First-principles data

triclinic Sn3Zn3TaZr2Mg3 (P-1, triclinic) by HSE06 -> V/N 19.1 Å³ per atom
rhombohedral NiRuTa2Si2 (R3m, rhombohedral), (11-20) surface, 10.2 Å slab by PBEsol -> calculated band gap Eg 0.00 eV